At the rev-vdW-DF2 level, the band of the Si-H stretch of SiH3 bonded to Ge (one mode per cell) at the reacting site before the step SiH3* → SiH* + H2(g) (at two bonded surface atoms (Ge-SiH3 and Ge-H)) on H-terminated Si(110) (apart from the reaction site) (1.3 nm² cell) shows a harmonic frequency ω of 2175 cm-1. According to DD-r²SCAN, C on the O site (C(O)) in baddeleyite-type HfO2 (on the O site with 3 Hf neighbours at a mean 2.08 Å, net spin 0 μB at charge +6 and 1 μB at charge +5) (remark: it has rearranged away from the named sites; one charge is never the lowest (negative U); an unsure charge correction; other motions may carry the capture; such barriers missed their lab check, and real ones can be far lower) has an activation barrier for capture of an electron at charge +6, Marcus model of 0.27 eV.